Computed values

Ni4N in Pm-3m by SevenNet-l3i5 (machine-learned potential) → formation energy 0.1 eV/atom